Simulation summary

At the r2SCAN+rVV10 level, a short-circuited metal/ferroelectric/metal stack of wurtzite Al0.67Sc0.33N (0001) on Mo(110), topped by Al(111) (8 cation planes thick, ordered alloy with zigzag chains of the rarer cation, bcc Mo and fcc Al strained to fit the film, abrupt single-domain model, polarized away from the top interface) (remark: not checked against measurements) shows a mean out-of-plane polar cation-anion offset in the bulk of 0.50 Å.
At the r2SCAN+rVV10 level, a tetragonal PbZr0.5Ti0.5O3(001) thin film (space group P4mm) with nickel (001) top and bottom electrodes shorted together (17 cation planes, PbO-ended, ordered alloy, face-centred cubic Ni adopting the film's in-plane lattice, monodomain) (remark: not checked against measurements) shows a mean out-of-plane polar cation-anion offset in the bulk of 0.42 Å.
According to r2SCAN+rVV10, a shorted capacitor of wurtzite Zn0.67Mg0.33O (0001) between Hf(0001) electrodes (8 cation planes thick, ordered alloy with zigzag chains of the rarer cation, hcp Hf strained to fit the film, single domain) (remark: not checked against measurements) has a mean out-of-plane polar cation-anion offset in the bulk of 0.61 Å.
At the r2SCAN+rVV10 level, a shorted capacitor of polar (Pca21) Hf0.5Zr0.5O2 (001) on Ti-ended TiN(111) and under Nb-ended NbN(111) (8 cation planes thick, ordered alloy, rock-salt TiN and rock-salt NbN strained to fit the film, abrupt single-domain model, polarization counted from cubic fluorite, polarized away from the top interface) (remark: not checked against measurements; the film became distorted at an interface) shows a mean out-of-plane polar cation-anion offset in the bulk of 0.29 Å.
According to r2SCAN+rVV10, a shorted MIM capacitor with a wurtzite ZnO(0001) dielectric and W(110) electrodes (8 cation planes, bcc W adopting the film's in-plane lattice, monodomain film) (remark: not checked against measurements) has a mean out-of-plane polar cation-anion offset in the bulk of 0.63 Å.
According to r2SCAN+rVV10, a tetragonal KNbO3(001) thin film (space group P4mm) with silver (001) top and bottom electrodes shorted together (17 cation planes thick, ending in NbO2, fcc Ag strained to fit the film, started as one domain, polarity named as it started) (remark: not checked against measurements) has a mean out-of-plane polar cation-anion offset in the bulk of 0.14 Å.
At the r2SCAN+rVV10 level, a shorted MIM capacitor with a wurtzite Al0.67Sc0.33N(0001) dielectric and Pt(111) electrodes (N = 8 cation planes, ordered alloy, minority cation in zigzag chains, fcc Pt strained to the film, abrupt monodomain model, Ti monolayer substituted for the interfacial electrode plane at the top, polarization directed toward the bottom interface) (remark: not checked against measurements) shows a mean out-of-plane polar cation-anion offset in the bulk of 0.50 Å.
According to r2SCAN+rVV10, a shorted MIM capacitor with a wurtzite ZnO(0001) dielectric and Ta(110) electrodes (8 cation planes, bcc Ta adopting the film's in-plane lattice, monodomain film) (remark: not checked against measurements) has a mean out-of-plane polar cation-anion offset in the bulk of 0.63 Å.